LaNiO3 (C2/c), (010) surface, 8.2 Å film
functional: HSE06
remark: doubtful
ionisation energy: 6.61 eV

(11-20) Co2MoSi3 surface (R3m), film thickness 9.5 Å
functional: r²SCAN
ionisation energy: 4.69 eV

(100) AgCd2GaO4 surface (I-42m), film thickness 7.7 Å
functional: r2SCAN+D3(BJ)
ionisation energy: 6.89 eV

VS2 (Cmce), nanosheet, 4L
functional: mBEEF
remark: doubtful
ionisation energy: 6.01 eV

(100) Na2AgAsS4 surface (I-4), film thickness 10.5 Å
functional: r²SCAN
ionisation energy: 5.80 eV

(100) CsMgBi surface (P4/nmm), film thickness 5.0 Å
functional: BLYP+D3(BJ)
ionisation energy: 1.82 eV

(11-20) NaGaSi surface (P6_3/mmc), film thickness 4.1 Å
functional: r2SCAN+D3(BJ)
ionisation energy: 3.30 eV

BeZn3Se4 (I-42m), (100) surface, 5.5 Å film
functional: r²SCAN
ionisation energy: 6.01 eV

(001) Ti2GeO6 surface (C2/c), film thickness 10.1 Å
functional: LDA
ionisation energy: 7.64 eV

CsCuF3 (P4/mbm), (101) surface, 8.4 Å film
functional: HSE06
ionisation energy: 7.46 eV

(10-10) Pb4S2SeTe surface (R-3m), film thickness 6.2 Å
functional: AM05
ionisation energy: 4.47 eV

V2CdBr6 (C2/m), nanosheet, 1-layer
functional: r2SCAN+D3(BJ)-ATM
remark: not the ground state
ionisation energy: 5.36 eV